{"compound": "GaHfSc", "space_group": "P4/nmm", "method": "PBEsol", "average DOS within approximately ±0.2 eV of the Fermi level [states/eV per atom]": 0.792}
{"compound": "Cd4Sb2Se", "space_group": "I4/mmm", "method": "PBEsol+D3(BJ)", "average DOS within approximately ±0.2 eV of the Fermi level [states/eV per atom]": 0.462}